* (100)-oriented MgZnO2 surface (Pmmn), thickness t = 9.0 Å: r²SCAN EA 3.64 eV
* InAlS3, Se_S center (site 1 of 3) in a sheet, 1/24 substitution: LDA EA 4.98 eV
* MoO2 (molybdenum(IV) oxide) (Fm-3m), (311) face, thickness t = 8.9 Å: r2SCAN+SOC EA 4.03 eV
* MgGeO3 (magnesium metagermanate), (110) thin film, approximately 8 Å thick: HSE06 EA 3.72 eV